When the (110) surface of Pd2AgGa (space group P4/mmm) (8.2 Å film) is calculated with PBEsol (remark: doubtful), the average DOS within approximately ±0.2 eV of the Fermi level is 0.340 states/eV per atom.
When a (100) thin film of ScAgGa (approximately 9 Å in thickness, {11-20}-oriented in the parent hexagonal frame, gold in place of the outermost silver) is calculated with HSE06, the average DOS within approximately ±0.2 eV of the Fermi level is 0.454 states/eV per atom.